1. perovskite lanthanum lutetium oxide: PBEsol, at the excited state's structure Ce³⁺ 5d level depth below the CBM 0.67 eV